{"compound": "S₃SeV₂", "space_group": "P3m1, No. 156", "method": "HSE06+D3(BJ)", "largest local magnetic moment (spin contribution) [Bohr magnetons]": 1.162}